Computed values

N vacancy in a stack of orthorhombic Hf0.5Zr0.5O2 between TiN(111) electrodes, at a depth of 3.5 Å into the electrode from interface 1, bonded to 6 Ti, 6.3×10¹³ cm⁻² by GGA-PBEsol (remark: one site in one model; not checked against measurements) -> E_f(E_F,electrode) relative to molecular N2 2.88 eV
CuZn (space group Pm-3m, No. 221), antiphase domain boundary on (110), 1/2[1-11] translation across the fault plane by r²SCAN (remark: rough) -> expansion normal to the fault plane 0.03 Å
bare (110)-oriented molybdenum surface, surface Mo atom (bonded to 10 Mo, and to 2 C of the adsorbate; level with the adsorbate-free surface's top heavy atom) beside intact adsorbed Mo(CO)6, adsorbed at an areal density of 0.89/nm² by RPBE ΔSCF on r2SCAN+rVV10 geometries (remark: its lab check passed, but had no case like this; partly dissociated, with a bond stretched by over 18%) -> Mo 3d5/2 BE (vs. E_F, one-point calibration to experiment) 227.58 eV, ΔBE(Mo 3d5/2) vs. the substrate peak -0.31 eV
W (110), bare, reaction AlCl3 → AlCl2* + Cl* at a full inhibitor layer of butanethiol (bound by BuSH → C4H9* + S* + ½ H2; 2.7 per nm²), less one molecule per cell,, 1.48 nm² periodic slab, gas held at 10 Pa by transition-state theory on optB88-vdW//r2SCAN+rVV10 (remark: not checked against measurements; an upper limit; other bonds change too; with estimated vibrations) -> log₁₀ of the net reaction rate per surface site (s⁻¹) at 150 °C, side reactions ignored 4.3, log₁₀ of the net reaction rate per surface site (s⁻¹) at 250 °C, side reactions ignored 4.3, log₁₀ of the net reaction rate per surface site (s⁻¹) at 350 °C, side reactions ignored 4.3